With DFT (PBEsol), we obtain for tetragonal ZnBe2Se2Te (space group I-4m2, tetragonal) a K0 of 67 GPa.
Calculations on monoclinic WTaTi2C4 (space group P2/m, monoclinic) with optB88-vdW yield a volume of 10.5 Å3/atom.
With OFR2, we obtain for TiZnBi (space group I4/mmm) (+5.4% shear strain between [110] and [001]) an average DOS within approximately ±0.2 eV of the Fermi level of 0.617 states/eV per atom.
With HISS+SOC, we obtain for tetragonal Mg2BaSi2 (space group I4/mmm, tetragonal) an average DOS within approximately ±0.2 eV of the Fermi level of 0.103 states/eV per atom.
Calculations on tetragonal NbFr2SeCl5 (space group I4mm, tetragonal) (+3% [001] uniaxial strain) with DFT (PBEsol) (remark: without LO-TO splitting) yield a top zone-centre optical mode of 332 1/cm.
Calculations on tetragonal AgTaGe2 (space group P4/nmm, tetragonal) with optB88-vdW yield an average DOS within approximately ±0.2 eV of the Fermi level of 0.320 states/eV per atom.
Calculations on tetragonal Ni2ZrSi2 (space group I4/mmm, tetragonal) with PBEsol+DMFT yield a max. long-lived d moment (PM state) of 0.055 μB, a largest instantaneous d-shell moment m_inst of 0.966 μB and a quasi-particle mass in units of the bare band mass of 1.142.
Calculations on rhombohedral IrMo3Zr2 (space group R-3m, rhombohedral) (+1.5% [11-20]/[1-100] shear strain) with PET-MAD-S 1.6 (machine-learned potential) yield a lowest zone-center optical phonon frequency (negative if imaginary) of 86.99 1/cm.